Calculated properties

| Formula | Symmetry | Case | Theory | Remark | Result |
|---|---|---|---|---|---|
| Ni₂Al₃ | P3̄m1, trigonal | fluorine hopping between interstitial positions, fast-diffusion direction, which lies in the (001) plane, HF/H₂ atmosphere at 1 bar per gas, dilute-limit model excluding compound formation | r²SCAN + harmonic transition-state theory | not checked against measurements; the barrier within one plane is at rougher settings; one saddle of the network is mostly a move of host atoms, with an assumed prefactor; one hop wasn't confirmed by a DFT saddle, so a barrier may be higher; reaching this path from the most stable site may cost more | log10 of the permeability in atoms/(m s) (100 °C) -0.3; log10 of the permeability in atoms/(m s) (400 °C) 7.7; log10 of the permeability in atoms/(m s) (800 °C) 11.6 |
| tungsten mononitride (WN) | Pm3̄m, cubic | carbon hopping between interstitial positions, via kick-out of N by C, p(CH₄) = p(H₂) = 1 bar, assuming the dilute limit and no compound formation | PBEsol + harmonic transition-state theory on rescaled r²SCAN geometries and vibrations | not checked against measurements; a lower path may have been missed; reaching this path from the most stable site may cost more; beyond the dilute limit, so only a formal value | log10 of the permeability in atoms/(m s) (800 °C) -2.8 |